## MnNi5As (P4/mmm)
r2SCAN, for the best-conducting or the mean polarisation results
remark: above a zero of ε1 at 0.79 eV that is too damped to count
lowest plasmon resonance energy (max-conductivity or avg. polarization): 13.33 eV